When InGaZnO4 (space group R3m) doped with 1.4×10²¹ cm⁻³ Te on 11.1% of the Ga sites (ordered uncharged dopants of point symmetry m, crystal with separate gallium and zinc layers, r2SCAN-optimized lattice of the undoped material, spin-orbit effects ignored) is calculated with LAK on r2SCAN geometries (remark: not checked against measurements; another form is close in energy, and other methods may prefer it; one dopant per cell can't show mixed charge states), the number of free carriers per dopant in the host's bands is 0.00.

When the pre-reactive complex of the abstraction Al(CH3)3 + NH2 → Al(CH2)(CH3)2 + NH3 in the gas phase (doublet spin state) is calculated with PW6B95-D3(BJ)//ωB97X-D3(BJ) (remark: not checked against measurements), the enthalpy at 298 K relative to the separated reactants is -132.8 kJ/mol.

We ran ωB97M-V/SMD//B3LYP-D4 on the first intermediate in the aqueous cleavage of the Si-O bond of SiF3-OSn(OH)3 (a cluster model of a silicate of Sn) by H3PO4 (3 further explicit waters, etchant at 1 mol/L, associative path; at this point: adduct) and found that its Si-O Wiberg bond order (bond to the leaving group) is 0.78, its intrinsic atomic orbital charge on the central Si is 1.99 e and its intrinsic atomic orbital charge on the leaving O is -1.05 e.

When rutile TiO2 with 1 Ga for Ti and 1 P for Ti in 16 formula units (lowest arrangement found, stress-free, space group P1, the ideal rutile cell's axes a ≤ b) is calculated with GGA-PBEsol (remark: the same calculation in PBEsol on the r2SCAN+rVV10 structure missed its lab check; the rutile cell can't hold a distortion that may lower it), the optical permittivity along a is 6.30, the optical permittivity along b is 6.36 and the optical permittivity along c is 7.61.

When an ordered monolayer of the thiol C6H5F9S (R-SH → RS* + H*, R = 1H,1H,2H,2H-perfluorohexyl, H* on a surface anion) on adsorbate-free wurtzite-structure ZnO(10-10) (molecular coverage 2.98 nm⁻², 1 per periodic cell) is calculated with optB88-vdW on rev-vdW-DF2 geometries (remark: not checked against measurements), the reaction energy per molecule (from the uncoated surface and the gas, negative if favourable) is -2.65 eV.

We ran r²SCAN on an O atom (bonded to 1 In and 2 Ga; 2.60 Å from the defect) at an O vacancy (charge +2; the missing O was bonded to 1 In and 2 Ga; nearest metals Ga at 1.8 Å, Ga at 2.3 Å, In at 2.5 Å, In at 3.1 Å and In at 3.4 Å) in amorphous In-Ga oxide (In:Ga = 1:1) (remark: not checked against measurements; a learned potential made the glass; without the cell's charged background, about 0.2 eV higher per unit of positive charge; with the core hole its sign may differ) and found that its initial-state O 1s binding-energy shift (relative to its element's mean in the defect-free film) is -0.08 eV and its initial-state O 1s binding-energy shift (relative to the same atom without the defect) is 0.12 eV.

We ran PBEsol ΔSCF on r2SCAN+rVV10 geometries on a surface Zr atom (bonded to 6 O, and to Cl of the adsorbate; 1.2 Å below the adsorbate-free surface's top heavy atom) beside intact adsorbed TaCl5 on hydroxylated (-111) surface of monoclinic ZrO2 with 4.5 bridging OH groups per nm² (adsorbate coverage of 0.75 per nm²) (remark: its lab check passed, but had no case like this; a bond of the surface opens; less sure for a transition metal in a compound) and found that its core-level Zr 3d5/2 binding-energy shift (relative to the substrate's own line) is 0.43 eV.

We ran optB88-vdW on rev-vdW-DF2 geometries on an ordered monolayer of the alkyne C20H38 (R-C≡CH → RCC* + ½ H2, R = octadecyl) on bare Ni(111) substrate (molecular coverage 5.5 nm⁻², 2 per periodic cell) (remark: this kind of calculation missed its lab check; such changes were mostly too negative; noisy by about 0.05 eV) and found that its change in work function on coating is -1.47 eV.

When the wet-chemical oxidation of SiGe by aqueous H2O2 as modeled at the Ge-Ge bond of the Ge(GeH3)(SiH3)(OH)-GeH3 cluster (oxidation by a one-step mechanism, 1 mol dm⁻³ etchant, 3 explicit water molecules added) is calculated with ωB97M-V/SMD//B3LYP-D4 (remark: this method missed its lab check; the change with temperature is unreliable; a lower path may exist; ωB97M-V's barriers for Ge and SiGe are far above those from measured etch rates), the Gibbs energy barrier at 80 °C (largest rise from the reactants or any minimum reached first) is 159.3 kJ/mol and the log10 of the Eyring rate per bond in s⁻¹ (80 °C, 1 mol/L of etchant) is -10.7.

We ran rev-vdW-DF2//r2SCAN+rVV10 on the etch step (*Ge)GeF3 + H2O(g) → *GeH + GeF3(OH)(g) (H2O breaking the last Ge-Ge back bond; once the site has reacted with 2 HF) on Ge(111) with a single hydrogen atom chemisorbed on each first-layer germanium atom (supercell cross-section 1.25 nm²) (remark: r2SCAN+rVV10 missed its lab check on barriers) and found that its activation barrier (from the adsorbed state) is 1.71 eV and its transition-state energy (relative to the separated reactants) is 1.41 eV.

We ran r²SCAN on TiB2 (titanium diboride) (P6/mmm) (AlB2-type, uniaxial tension along [2-1-10], other stress components relaxed) (remark: past the first instability in r2SCAN) and found that its stiffness of the softest long-wavelength acoustic wave (at 20% tensile strain) is -268.2 GPa and its stiffness of the softest long-wavelength acoustic wave (at 22.5% tensile strain) is -1801.4 GPa.

We ran HSE on a pair made of Be replacing Si and Be replacing Si in 4H-silicon carbide (4H polytype, charge -1, spin 1/2, on the hexagonal site of Si and the hexagonal site of Si, about C1 symmetry, nucleus: Be with 3 C at 1.80 to 1.81 Å, part of the defect, 3.86 Å from the atom with the most spin) and found that its isotropic ⁹Be hyperfine coupling a is 0.16 MHz, its axial ⁹Be hyperfine coupling b (A∥ = a + 2b) is -0.18 MHz, its quadrupole coupling eQVzz/h of ⁹Be is 2.12 MHz, its field-gradient asymmetry η is 0.06 and its net spin on the atom (in its Voronoi cell) is -0.002 electrons.

We ran r²SCAN on migration of the Cr interstitial in alpha-quartz germania (path: the lowest for long-range travel along one line, charge +3) (remark: a rival form or path lies close; the supercell may bias an open shell's anisotropy; not checked against measurements) and found that its lowest principal value of the saddle's elastic dipole less the ground state's orientation average (positive if it expands the crystal) is -1.0 eV, its middle principal value of the saddle's elastic dipole less the ground state's orientation average (positive if it expands the crystal) is 0.9 eV and its highest principal value of the saddle's elastic dipole less the ground state's orientation average (positive if it expands the crystal) is 2.5 eV.

We ran HSE06 on r2SCAN geometries on an O atom (bonded to 1 In and 2 Ga; to 2 In and 2 Ga without the defect; 3.08 Å from the defect) at an O vacancy holding one H (charge -1; as H on metal; the missing O was bonded to 1 In and 2 Zn; nearest metals Zn at 1.7 Å, Zn at 1.9 Å, In at 2.3 Å, Ga at 3.3 Å and Ga at 3.7 Å) in In-Ga-Zn oxide (amorphous, 1:2:1 metal atomic ratio) (remark: such values missed their lab check; a learned potential made the glass; metals trap two of the electrons, and in HSE06 such forms are almost never as stable as charge +1) and found that its quadrupole coupling C_Q of ¹⁷O is 3.93 MHz.

We ran HISS on near-interfacial C_i defect in an a-SiO2/a-InGaZnO4 stack (in a-InGaZnO4, 1.4 Å from interface 2, nearest neighbours 1 Ga + 2 O (q = +2) and 2 O + 1 Zn (q = 0)) (remark: one site in one model; the glass itself may hold the carrier; includes a wider rearrangement of the stack; the defect moves or rebonds away from this site; not converged with the cell's size; the same calculation in HSE06 missed its lab check) and found that its transition level above valence band of amorphous InGaZnO4 (+2/0) is 2.88 eV.

When a pair made of N replacing O and a missing O atom in rhombohedral perovskite LAO (charge +3, C1 symmetry, local vibrational mode: the only one found about its light atoms, mainly a stretch of Al-N) is calculated with PBEsol at r2SCAN's lattice (remark: its lab check passed, but had no case like this; may lie within the host's longitudinal optical band), the harmonic wavenumber is 777 cm-1.

When Si-N bond breaking by H2O (aqueous, Si3N4 cluster model Si(NH2)3-NH2) (neat H₂O, associative path, 2 added explicit H₂O) is calculated with LC-ωPBE-D3(BJ)/SMD//B3LYP-D4 (remark: this method missed its lab check; the change with temperature is unreliable; ωB97M-V's Si-N barriers are far below those from measured etch rates), the log10 of the Eyring rate per bond in s⁻¹ (80 °C, in pure water) is -0.3 and the log10 of the Eyring rate per bond in s⁻¹ (160 °C, in pure water) is 0.6.

When germanium atoms randomly occupying aluminum lattice sites in RuAl (ruthenium aluminide) (Pm-3m) (12% of Al sites, equivalent to 6.1 per 100 total lattice sites) is calculated with GGA-PBEsol, the shortest distance from Ge to the nearest Ge is 3.02 Å, the shortest distance from Ge to the nearest Al is 2.96 Å, the shortest distance from Ge to the nearest Ru is 2.50 Å, the shortest distance from Al to the nearest Al is 2.89 Å, the shortest distance from Al to the nearest Ru is 2.53 Å and the shortest distance from Ru to the nearest Ru is 2.82 Å.

When the band of the W-C stretch of C bonded to O and W (mixed with the skeletal bend at C bonded to O and W; 2 modes per cell) at the reacting site after the step W(CO)6 → W(CO)5* + CO* on adsorbate-free Mo(110) (supercell cross-section 1.1 nm²) is calculated with rev-vdW-DF2 (remark: not checked against measurements; the product may have lower forms), the infrared intensity (per cell, field normal to the surface) is 9.6 km/mol.

We ran r²SCAN on Ir replacing Si in WSi2 (tungsten disilicide) (I4/mmm) (remark: not checked against measurements; may not be converged with the cell's size) and found that its solution energy (against bulk Ir and bulk Si) is 2.75 eV.

When the CH2CH2C(O)CHCCCH adsorbate on Ir(100) is calculated with rev-vdW-DF2, the net Bader charge on the adsorbate is -0.89 e, the work function change on adsorption (one adsorbate per 1.19 nm²) is -0.86 eV and the highest harmonic wavenumber of the adsorbate is 3059 cm-1.

When H2PO4⁻-mediated Si–N bond breaking in the Si(NHSiH3)2(NH2)-NHSiH3 cluster model of silicon nitride in water (1 M etchant, 3 more waters treated explicitly, associative channel) is calculated with PBE0-D3(BJ)/SMD//B3LYP-D4 (remark: this method missed its lab check; the change with temperature is unreliable; ωB97M-V's Si-N barriers are far below those from measured etch rates), the log10 of the Eyring rate per bond in s⁻¹ (80 °C, 1 mol/L of etchant) is 5.8 and the log10 of the Eyring rate per bond in s⁻¹ (160 °C, 1 mol/L of etchant) is 5.1.

We ran PBEsol ΔSCF on HSE06 geometries on a Ga atom (bonded to 5 O at 1.88 to 2.05 Å; 3.1 Å from the defect's centre; 3.5 Å into the amorphous In3GaZn2O8 from the interface) at an O vacancy with added 2 H (charge +4; 2.1 Å into the amorphous In3GaZn2O8 from the interface) in a stack of non-crystalline HfO2 layer over a non-crystalline In3GaZn2O8 underlayer (remark: atoms' shifts narrowly missed their lab check; one small model of the interface; includes a wider rearrangement of the stack; the passivant doesn't stay bonded at the defect) and found that its core-level Ga 2p binding-energy shift (relative to the same atom without the defect) is 0.62 eV, its initial-state part of the Ga 2p shift (relative to the same atom without the defect) is 0.64 eV and its final-state (screening) part of the Ga 2p shift (relative to the same atom without the defect) is -0.02 eV.

When the reaction Rh(CH2CHCHCH2)(Cp)* → Rh(CH2CHCHCH)(Cp)* + H* on Rh(111) precovered with 1.9 (Cp) per nm² (cell cross-section 1.57 nm^2) is calculated with RPBE//rev-vdW-DF2 (remark: it binds differently on the clean surface), the energy of the transition state less that on the clean surface, both relative to the gas is 1.80 eV.

We ran r2SCAN ΔSCF on an O atom (of a hydroxyl; neighbours Ga at 1.92 Å (which has 4 O), In at 2.24 Å (5 O), In at 2.27 Å (6 O); H at 1.041 Å; 1.04 Å from the defect) at interstitial H (charge -1; as a hydroxyl; nearest metals Ga at 2.3 Å, Zn at 2.5 Å, In at 2.6 Å, In at 2.8 Å and Zn at 2.8 Å) in In-Ga-Zn oxide (amorphous, 3:1:2 metal atomic ratio) (remark: a learned potential made the glass; it may ionize in a larger cell; metals trap two of the electrons, and in HSE06 such forms are almost never as stable as charge +1; without the cell's charged background, about 0.2 eV higher per unit of positive charge) and found that its core-level O 1s binding-energy shift (relative to its element's mean in the defect-free film) is 1.06 eV.

We ran HSE06+D3(BJ)//r2SCAN+rVV10 on the clean InP(110) surface with an adsorbed Zn_4 cluster (most stable cluster geometry obtained, surface reaction not included) (remark: the same calculation in r2SCAN+rVV10 missed its lab check; the flat form isn't level) and found that its binding energy per atom against free atoms (positive if bound) is 1.02 eV and its energy to split into adsorbed clusters of 2 and 2 atoms is 0.19 eV.

We ran HSE on a pair made of N replacing O and Zn replacing Ga in beta-gallium(III) oxide (charge +2, spin 1, on the Ga site with 4 O at a mean 1.84 Å and the O site with 3 Ga at a mean 1.91 Å, about C1 symmetry, nucleus: Ga with 4 O at 1.78 to 2.05 Å, 2.77 Å from the atom with the most spin) (remark: the ground state is unsure; the isotropic part lacks core polarization) and found that its principal ⁶⁹Ga hyperfine value (smallest in size) is 28.1 MHz, its principal ⁶⁹Ga hyperfine value (middle in size) is 28.2 MHz and its principal ⁶⁹Ga hyperfine value (largest in size) is 44.9 MHz.

When an O atom (bonded to 2 In and 1 Ga; 3.37 Å from the defect) at an O vacancy holding one H (charge -1; as H on metal; the missing O was bonded to 2 In and 1 Zn; nearest metals In at 1.8 Å, In at 1.9 Å, Zn at 2.2 Å, Ga at 3.3 Å and Zn at 3.5 Å) in amorphous InGaZnO4 (cooled at 3 K/ps) is calculated with r²SCAN (remark: not checked against measurements; a learned potential made the glass; it may ionize in a larger cell; metals trap two of the electrons, and in HSE06 such forms are almost never as stable as charge +1; without the cell's charged background, about 0.2 eV higher per unit of positive charge; with the core hole its sign may differ), the initial-state O 1s binding-energy shift (relative to its element's mean in the defect-free film) is -0.08 eV and the initial-state O 1s binding-energy shift (relative to the same atom without the defect) is -0.12 eV.

We ran PBEsol on HSE06 geometries on a pair made of B replacing Si and Ti replacing Hf in hafnon (hafnium silicate) (charge 0, spin 1/2, about Cs symmetry, nucleus: Hf with 8 O at 2.09 to 2.31 Å, 2.31 Å from the atom with the most spin) (remark: a lower, rearranged state exists) and found that its net spin on the atom (in its Voronoi cell) is -0.010 electrons.

When a pair made of Al replacing Y and Hf replacing Y in cubic yttria (Ia-3) (defect charge -1, 6-fold Y site (Y–O 2.25–2.33 Å) and 6-fold Y site (Y–O 2.28 Å)) is calculated with r²SCAN (remark: such values missed their lab check), the initial-state O 1s binding-energy shift from the perfect crystal (mean over 2 atoms 3.3 Å from the defect's centre, the higher in value of 2 sorts there) is 0.01 eV, the initial-state O 1s binding-energy shift from the perfect crystal (one atom 4.4 Å from the defect's centre) is -0.14 eV, the initial-state O 1s binding-energy shift from the perfect crystal (one atom 4.5 Å from the defect's centre, the lower in value of 2 sorts there) is -0.41 eV, the initial-state O 1s binding-energy shift from the perfect crystal (one atom 4.5 Å from the defect's centre, the higher in value of 2 sorts there) is -0.01 eV and the initial-state O 1s binding-energy shift from the perfect crystal (one atom 4.8 Å from the defect's centre) is -0.43 eV.

When the F-43m GaP host with zinc incorporated at 1.56% of the gallium lattice positions (3.9×10²⁰ cm⁻³) (neutral dopants on a regular lattice, r2SCAN cell of the dopant-free crystal) is calculated with r²SCAN (remark: not checked against measurements), the mean linear lattice strain if the cell were freed is -0.019 %, the linear lattice strain per dopant density is -0.48 Å³ and the calculated change in the band gap from the dopants' lattice strain alone is -0.001 eV.

We ran HSE06-D3(BJ)//r2SCAN+rVV10 on a neutral N atom on Si's site in H-covered 4H-SiC(11-20) (1.07 nm² cell) (remark: r2SCAN+rVV10 missed its lab check; includes a rearrangement of the surface; the dopant has lost some of that site's bonds) and found that its segregation energy from the fifth atomic layer to the top atomic layer (negative if favourable) is -2.70 eV, its segregation energy from the fifth atomic layer to the second atomic layer (negative if favourable) is -0.82 eV, its segregation energy from the fifth atomic layer to the third atomic layer (negative if favourable) is -0.14 eV and its segregation energy from the fifth atomic layer to the fourth atomic layer (negative if favourable) is -0.07 eV.